r²SCAN predicts that the Ta_Cu-N_i pair in Cu (copper) [Fm-3m, #225] (108-site supercell, 1.90 Å apart, sharing 4 host neighbours, N beside 5 Cu) has a change in relaxation volume upon pair formation of 0.8 Å3, a max. displacement of a matrix atom of 0.19 Å, a Bader charge on Ta of 1.40 e, a minimum Ta-Cu distance of 2.57 Å, an offset Δr(Ta) from the lattice site of 0.10 Å and a Bader charge on N of -1.32 e.